Simulation summary

According to r2SCAN+rVV10, a film of germanium(100) (Fd-3m) on iridium triphosphide (100) (Im-3) has an ideal work of separation of 1.95 J/m^2, a shortest nearest-neighbor distance across the interface of 2.35 angstrom and an interfacial dipole shift of -1.04 eV. According to r2SCAN+rVV10, a film of BaPd(111) (Cmcm) on nickel antimonide (10-10) (P6_3/mmc), coincidence cell 2 has an ideal work of separation of 1.76 J/m^2, a shortest nearest-neighbor distance across the interface of 2.54 angstrom and a work function difference (BaPd minus NiSb) of -2.00 eV. According to r2SCAN+rVV10 with HSE06 band edges, P4/nmm SnO(001) on P4/nmm WO3(001) has a valence band step from WO3 to SnO of 1.89 eV and a conduction band step from WO3 to SnO of 0.470 eV. According to r2SCAN+rVV10 with HSE06 band edges, a film of aluminum(100) (Fm-3m) on germanium(100) (Fd-3m) (remark: this method failed a lab check: a barrier's change between two metals on one substrate) has an E_c − E_F at the interface of 0.560 eV and an E_F − E_v at the interface of 0.111 eV. In the lab, Al on Ge shows a Schottky barrier for electrons of 0.48 eV (298 K, vacuum-cleaved surface, capacitance intercept) and a Schottky barrier for holes of 0.18 eV (interface Fermi level above valence-band maximum).